According to ωB97X-D3(BJ), the transition state of the gas-phase reaction Hf(CH3)2Cp2 + SiH3OH → Hf(OSiH3)(CH3)2Cp + CpH (singlet path; second reactant: a molecular model of a lone silanol, in its smallest model; surface modeled: silica) has a breaking Hf–C bond length of 2.63 Å, a breaking-bond Hf-C MBO of 0.68, a breaking H–O bond length of 1.25 Å, a breaking-bond H-O MBO of 0.35, a Hf···O separation in the nascent bond of 2.12 Å and a forming-bond Hf-O Mayer BO of 0.54.